rev-vdW-DF2//r2SCAN+rVV10 run on clean (100) surface of TiN, reaction [C6H6N]* + Si2Cl6 → Cl* + [C6H6N]Si(SiCl3)Cl2 at a full inhibitor layer of aniline (bound by aniline → C6H6N* + ½ H2; 4.5 per nm²), 1.78 nm² cell (remark: not checked against measurements; a higher saddle may lie on the way; its electronic state is in doubt) finished: activation barrier from the adsorbed state = 2.72 eV
ωB97M-V//r2SCAN+rVV10 run on amorphous HfO2 with 6.7 OH/nm², reaction [C2H5O]* + Hf(NEtMe)4 → NEtMe* + [C2H5O]Hf(NEtMe)3 (Hf(NEtMe)4 = tetrakis(ethylmethylamido)hafnium) at a full inhibitor layer of ethanol (bound by EtOH + OH* → C2H5O* + H2O; 5.9 per nm²), 1.19 nm² cell (remark: not checked against measurements; crowded by its periodic images; from a constrained structure, not a true saddle; one patch of a glass that a learned potential made) finished: activation barrier from the adsorbed state = 2.67 eV
transition-state theory on rev-vdW-DF2//r2SCAN+rVV10 run on bare Cu(111) surface, reaction [C4H9S]* + TiI4 → I* + [C4H9S]TiI3 at a full inhibitor layer of butanethiol (bound by BuSH → C4H9S* + ½ H2; 6.1 per nm²), 1.48 nm² cell, gas at 10 Pa (remark: not checked against measurements; a higher saddle may lie on the way; an inhibitor lifts off the surface, over an unknown barrier; from a constrained structure, not a true saddle; includes a rearrangement of the surface; the top may be a constrained point on the way into the layer; with estimated vibrations) finished: Arrhenius activation energy of the surface reaction starting from the adsorbed state at 400 °C = 2.25 eV, decadic logarithm of the rate coefficient in s⁻¹ for reaction out of the adsorbed state at 400 °C = -3.7, common logarithm of the rate coefficient for the reverse process (per second) at 400 °C = -2.5, log10 of the reactive sticking probability at 400 °C = -18.0
r2SCAN+rVV10 run on bare W(110) surface, reaction Hf(NMe2)4 → Hf(NMe2)3* + NMe2* (Hf(NMe2)4 = tetrakis(dimethylamido)hafnium) at a full inhibitor layer of dichlorodimethylsilane (bound by SiMe2Cl2 → SiC2H6* + 2 Cl*; 2.0 per nm²), 1.48 nm² cell (remark: the inhibitors move aside, over an unknown barrier) finished: Bader atomic charge of the W atom taking part in the reaction, at the transition state = 0.38 e, Bader atomic charge of the Hf atom taking part in the reaction, at the transition state = 2.42 e, Bader atomic charge of the N atom taking part in the reaction, at the transition state = -1.20 e
optB88-vdW//r2SCAN+rVV10 run on amorphous SiO2 with 4.1 OH/nm², reaction O-H* + Ir(MeCp)(chd) → O-Ir(chd)* + MeCpH (Ir(MeCp)(chd) = (1,3-cyclohexadiene)(methylcyclopentadienyl)iridium), 1.45 nm² cell (remark: r2SCAN+rVV10 missed its lab check on barriers; a lower path may exist; one patch of a glass that a learned potential made; the slab has a lower form) finished: activation barrier from the adsorbed state = 1.67 eV, E_TS relative to the separated reactants = 0.37 eV
r2SCAN+rVV10 run on bare Ru(0001), tris(acetylacetonato)iridium adsorbed on a full inhibitor layer of (dimethylamino)trimethylsilane (bound by SiMe3(NMe2) → SiC5H14N* + ½ H2; 1.9 per nm²), less one molecule per cell,, 1.57 nm² cell finished: minimum interatomic distance between H of the adsorbed molecule and Ru of the substrate surface = 1.85 Å, minimum interatomic distance between C of the adsorbed molecule and Ru of the substrate surface = 2.16 Å, precursor Ir height above the top non-hydrogen atom of the undisturbed layer = -0.7 Å, net Bader charge on the adsorbed molecule = -0.70 e
r2SCAN+rVV10 run on bare NiAl(110), reaction MoCl5 → MoCl4* + Cl* at a full inhibitor layer of butanethiol (bound by BuSH → C4H9S* + ½ H2; 6.5 per nm²), 0.92 nm² cell (remark: a surface atom is drawn up, over an unknown barrier; an unconfirmed saddle; the inhibitors move aside, over an unknown barrier) finished: Bader atomic charge of the Al atom taking part in the reaction, at the transition state = 1.69 e, Bader atomic charge of the Mo atom taking part in the reaction, at the transition state = 1.46 e, Bader atomic charge of the Cl atom taking part in the reaction, at the transition state = -0.82 e